First-principles data

When Ta2Cr3Cu in #194 is calculated with r2SCAN, the magnitude of e²qQ/h at the Cr site is 7.18 MHz, the highest Cr NQR frequency is 3.73 MHz, the Vzz(Cu) is 0.46 ×10²¹ V/m², the (Vxx − Vyy)/Vzz at the Cu site is 0.04, the magnitude of e²qQ/h at the Cu site is 2.43 MHz and the highest Cu NQR frequency is 1.22 MHz.
When HfTiPd4 in #12 is calculated with r2SCAN, the magnitude of e²qQ/h at the Ti site is 8.48 MHz and the highest Ti NQR frequency is 1.78 MHz.
We ran r2SCAN+rVV10 on La6Ge2AsTe3 in #12 and found that its magnitude of e²qQ/h at the As site is 10.1 MHz and its highest As NQR frequency is 5.45 MHz.
When C12H13ClN2O in Pmn21 is calculated with r2SCAN+rVV10, the magnitude of e²qQ/h at the Cl site is 6.67 MHz and the highest Cl NQR frequency is 3.35 MHz.
When C14H4Cl2N2O6 in #14 is calculated with r2SCAN+rVV10, the magnitude of e²qQ/h at the Cl site is 73.0 MHz and the highest Cl NQR frequency is 37.0 MHz.
We ran r2SCAN on Sr2Pd2In in #15 and found that its magnitude of e²qQ/h at the In site is 86.4 MHz and its highest In NQR frequency is 14.4 MHz.
When InPu2Br6 in #162 is calculated with r2SCAN+U, the magnitude of e²qQ/h at the Br site is 65.6 MHz and the highest Br NQR frequency is 33.7 MHz.
When ScNi2Rh in #123 is calculated with r2SCAN, the magnitude of e²qQ/h at the Ni site is 7.04 MHz, the highest Ni NQR frequency is 3.53 MHz, the Vzz(Rh) is -7.56 ×10²¹ V/m² and the (Vxx − Vyy)/Vzz at the Rh site is 0.00.